First-principles data

| Crystal | Space group | Method | Remark | Maximum zone-center phonon frequency (no LO-TO splitting) [cm⁻¹] |
|---|---|---|---|---|
| Mg3Zn2S5 | I4/mmm | PBEsol | without LO-TO splitting | 328 |